DFT results

crystal; space group; functional; remark; result
CsBiSSe; R3m; r2SCAN meta-GGA; -; energy of formation -0.9 eV per atom
MgMnCu₂N; P4/mmm; MACE-MPA-0 (machine-learned potential); not the ground state; volume 13 Å³ per atom